Calculations on O3/a-Si2N2O (surface groups per nm²: 1.7 NH2, 3.4 OH, 3.4 NH) (coverage 0.85 per nm², intact) with r²SCAN+rVV10 (remark: not checked against measurements; the gap nearly closes, so it's sensitive to the cell and method; one small patch, and a learned potential made the glass; the surface is metastable, as it has a lower form; at best metastable, as a reacted form is lower in r2SCAN+rVV10) yield an adsorption energy (negative if bound) of -0.54 eV. Calculations on N on O's site next to a vacancy of In in InGaZnO4 [P2/m] (Ga and Zn ordered in rows, charge +4, C1 symmetry) with r²SCAN (remark: the structure may be metastable in r2SCAN) yield a mean distance from N to 2 O neighbours (for the defect's N) of 1.233 Å and a net spin moment of 0 μB. Calculations on Ga-site vanadium in cubic gallium(III) arsenide (net spin 2 μB at charge 0 and 3 μB at charge -1) with HISS + one-dimensional multiphonon theory with HSE06 coupling (remark: from an extrapolated curve; such values missed their lab check badly, and real capture can be far faster) yield a direct multiphonon capture cross-section at 300 K (electron capture at charge 0) of 9e-19 cm². Calculations on an O atom (bonded to 3 In and 1 Ga; 2.72 Å from the defect) at an O vacancy holding two H (charge 0; as two H on metals; the missing O was bonded to 1 In and 2 Ga; nearest metals Ga at 1.9 Å, Ga at 2.0 Å, In at 2.3 Å, In at 3.2 Å and Ga at 3.2 Å) in amorphous In-Ga-O with In:Ga = 3:1 with r²SCAN (remark: such values missed their lab check; a learned potential made the glass) yield a quadrupole coupling C_Q of ¹⁷O of -2.91 MHz and a field-gradient asymmetry η of 0.44. With r²SCAN + a wind-force scattering model, we obtain for the impurity-diffusion jump of one niobium atom into a neighboring tungsten vacancy in cubic tungsten [Im-3m, No. 229] (2.74 Å jump with fractional vector 0.5, 0.5, 0.5) (remark: this method missed its lab check; the calculated sign isn't robust; its sign is often wrong in transition metals) an electron-wind coefficient K, the wind's effective charge times the resistivity (negative if pushed along the electron flow) (current along the jump) of 27 μΩ cm. With a collision-limit estimate on CCSD(T)//PBE0-D3(BJ) with Lindemann falloff, we obtain for the gas-phase reaction Nb(CH3)3Cl2 → Nb(CH3)3Cl + Cl (remark: not checked against measurements) a log10 of an upper bound on the rate constant in s⁻¹ (300 °C, in 100 Pa of N2) of -15.6. Calculations on an antiparallel bilayer of GaSe-type AlS on H-MoTe2 in AbA CbbC stacking (sites lettered from the bottom, anions in capitals, strained to a common lattice) with DFT-LDA (remark: not checked against measurements) yield a valence band maximum relative to the vacuum above of -5.088 eV and a conduction band minimum relative to the vacuum above of -4.417 eV. Calculations on gaseous ZrF4(NHMe2) with PBE0-D3(BJ) yield a dipole moment of 5.42 D, a HOMO energy of -8.87 eV, a calculated HOMO-LUMO gap of 8.27 eV, a zero-point energy of 272.9 kJ/mol, a standard entropy at 298 K of 440 J/(mol K) and a harmonic wavenumber of the strongest infrared band of 643 cm-1. Calculations on a stack of monoclinic HfO2(010) between TiN(001) electrodes with 7.5 more O per nm² (interface 2) with GGA-PBEsol (remark: one small model of the interface; the same calculation in HSE06 failed its lab check on electron barriers) yield a hole barrier from the Fermi level to the oxide's VBM of 2.30 eV. With PBEsol on r²SCAN geometries, we obtain for the recoil ejection of Cl from the surface of initially bare monoclinic HfO2(-111), then modified (O replaced by 2 Cl: 0.8 per nm²) (kick along the outward normal to the Cl atom, which has 2 Cl-Hf bonds to the surface and lies 0.20 Å below the highest atom, 1.31 nm² cell at 0 K) (remark: not checked against measurements) a frozen-atom removal energy (to take neutral Cl far away with every atom frozen) of 5.81 eV. With r²SCAN+rVV10, we obtain for the reaction Al-N + HCl → Al-Cl + H-N of one molecule with one Al-N bond in amorphous AlN (at one 1.89 Å bond picked as typical, with the attacked Al bonded to 4 N, and the leaving N to 4 Al at angles of 100°, 121° and 122° to the bond) (remark: this method missed its lab check on reaction energies; a learned potential made the glass; other bonds change too; the search is unsure in glasses with a metal; the molecule falls apart with no barrier; the attacked bond doesn't fully break) a reaction energy (from the free gas and the empty glass, negative if favourable) of 2.46 eV. Calculations on the dissociation of aqueous [ZrF2(OH)2(H2O)2] into H⁺ and [ZrF2(OH)3(H2O)]⁻ with ωB97M-V/SMD//B3LYP-D4 with no outer waters and a literature proton hydration energy (remark: this method missed its lab check; the method's mean absolute error on like measurements is 4.1 log units) yield a pKa at 25 °C of 6.9 and a standard Gibbs energy of reaction at 25 °C of 39.4 kJ/mol. With r²SCAN, we obtain for a (100)-oriented surface of cubic silicon [Fd-3m, No. 227] (19.0 Å slab, relaxed in the 1×1 cell, cut between atomic planes 1.36 Å apart, for the outermost Si atom) an outward displacement from the bulk site of -0.15 Å, a lateral displacement from the bulk site of 0.68 Å, a Bader charge of 0.14 e and a shortest Si-Si distance of 2.362 Å. With HSE06 ΔSCF on r²SCAN geometries, we obtain for a Zn atom (neighbours O at 2.00, 2.03 and 2.03 Å; H at 1.60 Å; nearest metal Zn at 2.79 Å; 1.6 Å from the defect) at interstitial H (charge -1; as H on metal; nearest metals Zn at 1.6 Å, Zn at 1.8 Å, Zn at 2.8 Å, Zn at 3.2 Å and Ga at 3.3 Å) in amorphous Ga-Zn-O with Ga:Zn = 1:2 (remark: not checked against measurements; a learned potential made the glass; usually not the lowest form at this charge; includes a lasting rearrangement of the glass; without the cell's charged background, about 0.2 eV higher per unit of positive charge) a core-level Zn 2p binding-energy shift (relative to its element's mean in the defect-free film) of 0.48 eV. With RPBE ΔSCF on r²SCAN+rVV10 geometries, we obtain for an N atom (bonded to O, and to Ru of the surface) of intact adsorbed NO on O(2×2)/Ru(0001) surface with hcp-site O at 1/4 ML coverage (coverage 0.99 per nm²) a core-level N 1s binding energy (from the Fermi level, calibrated to one measured line) of 400.19 eV. Calculations on CHNH2 dissociation into NH2 and CH on the Al-terminated (110) surface of γ-TiAl with harmonic transition-state theory on optB88-vdW//rev-vdW-DF2 (remark: the same calculation in rev-vdW-DF2 missed its lab check on barriers) yield a log10 of the forward rate constant in s⁻¹ (200 °C) of 9.1, a log10 of the forward rate constant in s⁻¹ (300 °C) of 9.8, a log10 of the forward rate constant in s⁻¹ (400 °C) of 10.4 and a log10 of the backward rate constant in s⁻¹ (300 °C, per site at unit coverages) of -3.8. With transition-state theory with Eckart tunneling on r²SCAN-D4//ωB97X-D3(BJ), we obtain for the gas-phase ligand exchange NbBr5 + AlH3 → NbHBr4 + AlH2Br (remark: not checked against measurements; in ωB97M-V at 300 °C it's limited by collisions, so only an upper bound; overstated, as the saddle lies below the reactants) a log10 of the rate constant in cm³ molecule⁻¹ s⁻¹ (100 °C, high-pressure limit) of -9.4, a log10 of the rate constant in cm³ molecule⁻¹ s⁻¹ (200 °C, high-pressure limit) of -9.3, a log10 of the rate constant in cm³ molecule⁻¹ s⁻¹ (300 °C, high-pressure limit) of -9.3 and a log10 of the rate constant in cm³ molecule⁻¹ s⁻¹ (400 °C, high-pressure limit) of -9.3. With HSE, we obtain for H_i in a-In-Ga-Zn-O (In:Ga:Zn = 2:1:2) (mean over 5 sites with 2 Zn around the site, Fermi level at the conduction band minimum, against ½H2) (remark: a learned potential made the glass; not checked against measurements) a formation energy (charge -1, counting only the hydride at -1) of 1.28 eV. Calculations on the reaction Zr* + 4 F* + CO(g) → Zr vacancy + ZrF4(CO)(g) at a top Zr atom (originally bonded to 6 F) on β-ZrF4(100) (1.54 nm² cell) with HSE06-D3(BJ)//r²SCAN+rVV10 (remark: not checked against measurements) yield an overall reaction energy per atom removed of 2.80 eV. With HSE, we obtain for N-site P in β-silicon nitride (on the N site with 3 Si neighbours at a mean 1.74 Å, net spin 0 μB at charge 0 and 1 μB at charge -1) (remark: one charge is never the lowest (negative U)) a mass-weighted displacement ΔQ between the charge states (0/-1) of 2.34 amu^½ Å and a largest displacement of an atom between the charge states (0/-1) of 0.26 Å. With r²SCAN+rVV10, we obtain for a free-standing brookite TiO2(100) slab with 6 cation layers (indexed on a 9.2 × 5.4 × 5.1 Å cell, with 1 × (3 O replaced by 2 N) on each face per 28 Å² cell) (remark: not checked against measurements; rough) an energy of a triplet state above the singlet of 2.9 eV. Calculations on beta-gallia (octahedral Ga site) with GGA-PBEsol yield a distance from Ga to O (the 3 nearest O) of 1.95 Å, a stretching force constant between Ga and O (the 3 nearest O) of 5.7 eV/Å², a distance from Ga to O (the 4th nearest O) of 2.02 Å, a stretching force constant between Ga and O (the 4th nearest O) of 3.2 eV/Å², a distance from Ga to O (the 5th to 6th nearest O) of 2.08 Å and a stretching force constant between Ga and O (the 5th to 6th nearest O) of 1.2 eV/Å². With RPBE//r²SCAN+rVV10, we obtain for the etch step *AlF3 + HCl(g) → *AlF3-Cl + H (on 1 O) (HCl splitting its H-Cl bond) on fluorinated α-Al2O3(0001), with 15.3 bridging F per nm² (1.37 nm² cell) (remark: not checked against measurements) an adsorption energy before reaction (negative if bound) of 0.06 eV. With ωB97M-V//ωB97X-D3(BJ), we obtain for the dissociation of gas-phase SnF3Br⁺ into SnF2Br⁺ and F (remark: not checked against measurements) a dissociation energy at 0 K of 2.27 eV. Calculations on the reaction Si-CH3 + NH3 → Si-NH2 + CH4 of one molecule with one Si-CH3 bond in organosilicate glass (SiCOH) with one methyl group to three Si (modelled as Si30C10O55H30) (at one 1.83 Å bond picked for a low transition state, with the attacked Si bonded to 3 O and 1 C, and the leaving C to 3 H and 1 Si at angles of 110°, 111° and 112° to the bond) with r²SCAN+rVV10 (remark: this method missed its lab check on reaction energies; the glass is a bond-switching model) yield a free energy of reaction (each gas at 1 bar, with the by-product removed to the gas, 25 °C) of -0.79 eV, a free energy of reaction (each gas at 1 bar, with the by-product removed to the gas, 400 °C) of -0.75 eV and a free energy of reaction (each gas at 1 bar, with the by-product removed to the gas, 900 °C) of -0.71 eV. With rev-vdW-DF2 on r²SCAN+rVV10 geometries, we obtain for single Al atom on freestanding 1T-HfS2 monolayer with two S vacancies at nearest sites on opposite faces (remark: not checked against measurements) a barrier to pass through the sheet from where it lands of 0.91 eV. With r²SCAN+rVV10, we obtain for the reaction Si-C + H2 → Si-H + H-C of one molecule with one Si-C bond in hydrogenated a-SiC containing 42 atom % H (Si40C44H60 supercell) (at one 1.88 Å bond picked as typical, with the attacked Si bonded to 4 C, and the leaving C to 2 H and 2 Si at angles of 107°, 108° and 111° to the bond) (remark: the glass is a bond-switching model; other bonds change too) a zero-point correction to the transition-state energy (relative to the free gas and the empty glass) of 0.12 eV. With dielectric-dependent range-separated hybrid r²SCAN, we obtain for substitutional Sn on the Te site in freestanding 2H-MoTe2 monolayer (remark: the defect holds the carrier little better than the perfect sheet does; a charge is only barely stable; such values missed their lab check) a transition level above valence band (-1/-2) of 1.82 eV, a transition level below conduction band (-1/-2) of 0.09 eV and a transition level relative to the vacuum level (-1/-2) of -3.58 eV. Calculations on the aqueous cleavage of the Sn-O bond of Sn(OH)3-OSi(OH)3 (a cluster model of a silicate of Sn) by HF (3 further explicit waters, etchant at 1 mol/L, a path on which the metal first binds the new group) with ωB97M-V/SMD//B3LYP-D4 (remark: this method missed its lab check; the metal has fewer neighbors than in many solids, so may react far more easily than its film; the metal may hold too few waters; ωB97M-V's barriers on metals are below measured ones; forms with a further bridge, which can be much lower, were left out) yield a gas-phase electronic part of the Gibbs energy barrier at 25 °C of 34.6 kJ/mol, a continuum solvation part of the Gibbs energy barrier at 25 °C of 13.4 kJ/mol, a zero-point part of the Gibbs energy barrier at 25 °C of -1.0 kJ/mol, a thermal enthalpy part of the Gibbs energy barrier at 25 °C of -2.4 kJ/mol and an entropic (-TΔS) part of the Gibbs energy barrier at 25 °C of 3.6 kJ/mol. Calculations on an SnS-type monolayer of GeSe (at -4% biaxial strain, relaxed from a polar start) with r²SCAN (remark: not checked against measurements) yield a lattice constant along the armchair axis of 4.563 Å, a lattice constant along the zigzag axis of 3.603 Å, a thickness between its outer atomic planes of 2.60 Å, a polar displacement of the metals along the armchair axis of 0.529 Å, a 2D stress along the armchair axis (positive if tensile) of -1.81 N/m and a 2D stress along the zigzag axis (positive if tensile) of -3.29 N/m. Calculations on the gas-phase dissociation NbEtF4⁻ → NbEtF3⁻ + F with ωB97M-V//ωB97X-D3(BJ) (remark: not checked against measurements; a ground state's spin is unsure) yield a dissociation energy at 0 K of 5.99 eV. Calculations on one HF molecule in Si44N62H26 model of a-SiN:H with 20% hydrogen content (at one cell's bottleneck, in a ring of 8 Si and 8 N atoms, centred 1.42 Å from the nearest atom of the undisturbed glass, closest contact H to N 1.31 Å) with transition-state theory on r²SCAN+rVV10 (remark: not checked against measurements; the glass is a bond-switching model; may hold only below about 10^-1 Pa; for the intact gas, which may also react with the glass; one of the path's saddles is unconfirmed, so the barrier may be too low; uncertain by an order of magnitude or more; a real film may be far more permeable) yield a log10 of the permeability in mol/(m s Pa) (that cell's, dilute gas, 25 °C) of -18.8.